Compound & Symmetry & Method & Result \\
\hline
Li$_{2}$YScTe$_{4}$ & P2/m & r2SCAN+rVV10 & mean Bader charge (Li) 0.90 e; mean Bader charge (Y) 1.85 e; mean Bader charge (Sc) 1.72 e; mean Bader charge (Te) -1.34 e \\
LaRhAu$_{2}$ & I4/mmm & r2SCAN & mean Bader charge (La) 1.48 e; mean Bader charge (Rh) -0.54 e; mean Bader charge (Au) -0.47 e \\
ScMgGa & P63/mmc & r2SCAN & mean Bader charge (Sc) 1.33 e; mean Bader charge (Mg) 1.45 e; mean Bader charge (Ga) -2.78 e \\
ZnPdGaO4 & C2/m & r2SCAN & mean Bader charge (Zn) 1.34 e; mean Bader charge (Pd) 1.25 e; mean Bader charge (Ga) 1.98 e; mean Bader charge (O) -1.14 e \\
CsK$_{3}$As$_{2}$O$_{5}$ & Cm & r2SCAN & mean Bader charge (Cs) 0.82 e; mean Bader charge (K) 0.85 e; mean Bader charge (As) 1.60 e; mean Bader charge (O) -1.32 e \\
Y$_{5}$Bi$_{4}$P & I4/m & r2SCAN+rVV10 & mean Bader charge (Y) 1.73 e; mean Bader charge (Bi) -1.68 e; mean Bader charge (P) -1.95 e \\
Ti$_{3}$Pt$_{2}$In$_{3}$ & P-62m & r2SCAN & mean Bader charge (Ti) 1.37 e; mean Bader charge (Pt) -1.69 e; mean Bader charge (In) -0.24 e \\
BaLa$_{2}$CuS$_{4}$ & Cmcm & r2SCAN+rVV10 & mean Bader charge (Ba) 1.47 e; mean Bader charge (La) 1.73 e; mean Bader charge (Cu) 0.42 e; mean Bader charge (S) -1.34 e \\
Cu$_{3}$Co(PO$_{4}$)$_{4}$ & Pm & r2SCAN+U & mean Bader charge (Cu) 1.43 e; mean Bader charge (Co) 1.84 e; mean Bader charge (P) 3.87 e; mean Bader charge (O) -1.35 e \\
ScCo$_{6}$P$_{4}$ & P-6m2 & r2SCAN & mean Bader charge (Sc) 1.64 e; mean Bader charge (Co) 0.13 e; mean Bader charge (P) -0.61 e \\
CaAu2Al2 & I4/mmm & r2SCAN & mean Bader charge (Ca) 1.46 e; mean Bader charge (Au) -2.44 e; mean Bader charge (Al) 1.71 e \\
Nb$_{3}$SeBr$_{7}$ & P3m1 & r2SCAN+rVV10 & mean Bader charge (Nb) 1.49 e; mean Bader charge (Se) -0.69 e; mean Bader charge (Br) -0.54 e \\
Sr2AlTaO6 & P4/mmm & r2SCAN & mean Bader charge (Sr) 1.61 e; mean Bader charge (Al) 2.59 e; mean Bader charge (Ta) 3.02 e; mean Bader charge (O) -1.47 e \\
Y2CuGa & P4/mmm & r2SCAN & mean Bader charge (Y) 1.52 e; mean Bader charge (Cu) -1.39 e; mean Bader charge (Ga) -1.66 e \\
Co$_{2}$RuInC & P4/mmm & r2SCAN & mean Bader charge (Co) 0.30 e; mean Bader charge (Ru) -0.06 e; mean Bader charge (In) 0.59 e; mean Bader charge (C) -1.14 e \\
CdAlIO$_{6}$ & P-31c & r2SCAN & mean Bader charge (Cd) 1.46 e; mean Bader charge (Al) 2.59 e; mean Bader charge (I) 3.66 e; mean Bader charge (O) -1.29 e \\